Simulation summary

We ran DD-RSH-CAM on boron incorporated on the aluminum sublattice in Al₈SbAs₇ in F4̄3m, no. 216 (an ordered alloy, on the 16e site with 3 As + 1 Sb neighbours at a mean 2.49 Å) and found that its shortest B–As bond length, q = 0 is 2.17 Å and its B dopant offset from the lattice site at q = 0 is 0.02 Å.